Computed values

AlN:Pb (P63mc, [Pb] = 1.3×10²¹ cm⁻³, 2.78% of Al sites), neutral dopants arranged periodically, fixed undoped r2SCAN cell, without spin-orbit interaction / TASK on r²SCAN geometries (remark: not checked against measurements) / mean energy of the majority-spin Pb p level in the conduction band (above the valence band edge) 6.23 eV / bottom of the majority-spin Pb p level in the conduction band (above the valence band edge) 6.03 eV / top of the majority-spin Pb p level in the conduction band (above the valence band edge) 6.42 eV / filling of the majority-spin Pb p level in the conduction band 0.0 % / share on Pb of the majority-spin Pb p level in the conduction band 35 %